We ran harmonic transition-state theory on rev-vdW-DF2 on the reaction Mo(CH2CHCH2)Cp(CO)2* → Mo(CH2CHCH2)(CO)2* + (Cp)* on Mo(110) precovered with 2.9 CH2CHCH2 per nm² (1.75 nm² cell) (remark: this method missed its lab check on clean surfaces' barriers; the layer rearranges into a higher form than its reference, and a lower one may exist; an adsorbed state may be short-lived; the search may have missed a lower arrangement of the layer; a lower path may have been missed; only an estimate, as no saddle converged; may be too fast, as any rise to the separated fragments isn't counted; DFT didn't follow the whole path) and found that its base-10 logarithm of the forward reaction rate constant in s⁻¹ at 200 °C is -14.6, its base-10 logarithm of the forward reaction rate constant in s⁻¹ at 300 °C is -9.4 and its base-10 logarithm of the forward reaction rate constant in s⁻¹ at 400 °C is -5.7. When Ru(c-C(CHCH₃)CHCHCHCHCH)* → Ru* + c-C(CHCH₃)CHCHCHCHCH* on Ru(0001) is calculated with harmonic transition-state theory on optB88-vdW//rev-vdW-DF2 (remark: the same calculation in rev-vdW-DF2 missed its lab check on barriers), the base-10 logarithm of the forward reaction rate constant in s⁻¹ at 200 °C is 8.7, the base-10 logarithm of the forward reaction rate constant in s⁻¹ at 300 °C is 9.3, the base-10 logarithm of the forward reaction rate constant in s⁻¹ at 400 °C is 9.8 and the log10 of the reverse reaction rate per site in s⁻¹ at unit coverages and 300 °C is 5.9. We ran harmonic transition-state theory on RPBE//rev-vdW-DF2 on the reaction CNC(CH3)(O)NC* → CH3C(O)NC* + CN* on Rh(111) and found that its base-10 logarithm of the forward reaction rate constant in s⁻¹ at 200 °C is 12.9, its base-10 logarithm of the forward reaction rate constant in s⁻¹ at 300 °C is 13.0, its base-10 logarithm of the forward reaction rate constant in s⁻¹ at 400 °C is 13.0 and its log10 of the reverse reaction rate per site in s⁻¹ at unit coverages and 300 °C is 3.1. When fluorine transfer from adsorbed MoF₃ to the Si-terminated (101̄1) surface of hexagonal MoSi₂ to form adsorbed MoF₂ is calculated with harmonic transition-state theory on rev-vdW-DF2 (remark: this method missed its lab check on barriers; the surface itself rearranges; a bond is so stretched that an adsorbate may be little more than its pieces; the saddle has no imaginary mode on a rigid slab; the barrier may be too low, as DFT didn't follow the whole path; the barrier may be far too high, as the path may not begin at the reactant's lowest pose; the path may not begin at the reactant's pose), the base-10 logarithm of the forward reaction rate constant in s⁻¹ at 200 °C is 4.3, the base-10 logarithm of the forward reaction rate constant in s⁻¹ at 300 °C is 5.7 and the base-10 logarithm of the forward reaction rate constant in s⁻¹ at 400 °C is 6.8. When the reaction hfac* + O* → CF3C(O)CC(CF3)O* + OH* on Ir(111) (hfac: hexafluoroacetylacetonate) is calculated with harmonic transition-state theory on RPBE//rev-vdW-DF2, the log10 k_fwd (s⁻¹ per site, unit coverages) at 200 °C is 6.8, the log10 k_fwd (s⁻¹ per site, unit coverages) at 300 °C is 8.0, the log10 k_fwd (s⁻¹ per site, unit coverages) at 400 °C is 8.9 and the log10 of the reverse reaction rate per site in s⁻¹ at unit coverages and 300 °C is 5.2. We ran harmonic transition-state theory on r2SCAN+rVV10//rev-vdW-DF2 on the reaction SiBr* + H* → HBr* + Si* on Si-terminated C54-TiSi2(111) (remark: the same calculation in rev-vdW-DF2 missed its lab check on barriers; only an estimate, as no saddle converged) and found that its log10 k_fwd (s⁻¹ per site, unit coverages) at 200 °C is -3.0, its log10 k_fwd (s⁻¹ per site, unit coverages) at 300 °C is -0.1 and its log10 k_fwd (s⁻¹ per site, unit coverages) at 400 °C is 2.0.